Computed values

Crystal, System, Method, Remark, "FM slab spin moment difference, coated minus uncoated [μB per molecule]"
bare Ni(111) surface, "ordered monolayer of the carboxylic acid C13H10O2 (R-COOH → RCOO* + ½ H2, R = biphenyl-4-yl), grafting density 4.81 molecules/nm², 2 per simulation cell", rev-vdW-DF2, not checked against measurements; uncertain by about 0.2 μB, 0.2